crystal  symmetry  case  method  avg. 1NN radial relaxation around the defect (+ outward, − inward) [Å]  largest host-atom relaxation distance [Å]
Ni6MnO8  R-3m  neutral Mn-on-Ni antisite (site 2 of 2), 30-atom cell  PBE  0.016  0.026
In2Bi  P-6m2, no. 187  neutral vacant In site (VIn) (11-fold site), 27-atom cell  PBEsol  -0.008  1.689
PdCu3  P4/mmm, no. 123  neutral antisite Pd on the Cu sublattice (PdCu) (site 2 of 2), under -2% of biaxial strain in the (001) plane, 32-atom cell  PBEsol  0.031  0.063
In2CS  R3m, no. 160  neutral antisite S on the C sublattice (SC), 28-atom cell  PBEsol  0.168  0.261
WMoS4  R3m, no. 160  neutral vacant W site (VW), 24-atom cell  PBE+D3(BJ)  -0.010  0.062
Ba2SrTi3O9  P4mm, no. 99  neutral vacant O site (VO) (site 6 of 6), 30-atom cell  LDA  0.173  0.216
PbHgSTe  R3m, no. 160  neutral vacant S site (VS), 32-atom cell  r2SCAN  -0.250  1.091
Ti2GeSiO8  C2, no. 5  neutral vacant O site (VO) (site 1 of 4), 24-atom cell  r2SCAN  -0.283  0.737